DFT results

At the the learned potential PET-MAD (at r²SCAN+D4's structures) level, RhTe6Cl3 in R-3c shows a ML-potential formation energy E_form of -0.477 eV per atom, a ΔE vs. the mixture or the other trial (MLIP) of -40 meV per atom and a pressure predicted by a machine-learning interatomic potential for the DFT-relaxed cell of 0.7 GPa.